Q: What does DFT (r2SCAN) give for the (11-20) facet of sodium chromium selenide (NaCrSe2) (R-3m) (7.4 Å film)?
A: The largest spin moment on one atom is 3.023 μB.

Q: What does DFT (r2SCAN) give for a neutral Mn vacancy in MnNiP (P-62m) (27-atom cell)?
A: The density of states within about 0.4 eV of the Fermi level is 0.490 states/eV per atom, the spin polarisation near the Fermi level is -3.32 %, the net spin moment of the cell is 24.96 μB and the largest spin moment on one atom is 3.287 μB.

Task: estimate the HSE06@PBE result for the (11-20) facet of cadmium zinc selenide (CdZnSe2) (P3m1) (8.3 Å film).
Answer: electron affinity 3.78 eV

Q: What does vdW-DF-cx give for the (11-20) surface of Ga2Al3Sb5 (Cm) (8.7 Å film)?
A: The electron affinity is 4.13 eV.

Q: What does optB88-vdW give for a neutral S vacancy (site 3 of 3) in NbWS3Se (P3m1) (24-atom cell, from the pure elements) (remark: doubtful: it includes the strain energy of another functional's geometry)?
A: The formation energy is 3.77 eV.

Task: estimate the DFT-PBE result for a neutral interstitial H atom in NaCl-type SrS (32-atom cell, S-rich).
Answer: formation energy 1.94 eV

Task: estimate the PET-OMAD-S+D3(BJ) (machine-learned potential) result for a 2D form of BiSbSeTe2 (R3m) (2 layers).
Answer: cleavage energy 0.78 J/m2

Q: What does rigid-ion Morse (force field) give for Mg2ZnSiO5 (Cmme) (remark: doubtful: the cell and its end members may not have kept one structure)?
A: The energy of mixing from Zn3SiO5 and Mg3SiO5 in the P4/nmm structure is 7.258 meV/atom.

Q: What does DFT-PBEsol give for a (1 1 0)-oriented CSi2 surface (Imma) (3.8 Å film)?
A: The work function is 4.78 eV.

Task: estimate the vdW-DF result for a (11-20)-oriented ilmenite-type ZnGeO3 surface (R-3) (5.0 Å film) (remark: doubtful: it includes the strain energy of another functional's geometry).
Answer: surface energy 1.05 J/m2

Task: estimate the PBE+D3(BJ) result for a (1 1 0)-oriented chalcopyrite CuGaSe2 surface (5.9 Å film).
Answer: ionization energy 5.27 eV

Task: estimate the DFT (r2SCAN) result for potassium magnesium cadmium fluoride (K3MgCd2F9) (P-3m1).
Answer: formation energy -2.99 eV/atom